Calculated properties

[DFT-HSE06] CoSb2-type iridium dinitride: shortest bond length from Ir to its first coordination sphere = 2.036 Å, d_max from Ir to its first coordination shell = 2.110 Å
[DFT-r2SCAN] Hf₂TiIrO₈ (C2/m, no. 12): shortest bond length from Ir to its first coordination sphere = 1.972 Å, d_max from Ir to its first coordination shell = 2.053 Å
[DFT-r2SCAN] MgIrZn₂O₆ (R3, no. 146), pressure: 15 GPa (remark: doubtful): shortest bond length from Ir to its first coordination sphere = 1.911 Å, d_max from Ir to its first coordination shell = 1.923 Å
[DFT-PBEsol] Mn3IrRhSe8 (Cm) (remark: not the ground state): shortest bond length from Ir to its first coordination sphere = 2.472 Å, d_max from Ir to its first coordination shell = 2.509 Å
[DFT-r2SCAN] IrRhSi₂ (P2₁/m, no. 11): shortest bond length from Ir to its first coordination sphere = 2.416 Å, d_max from Ir to its first coordination shell = 3.157 Å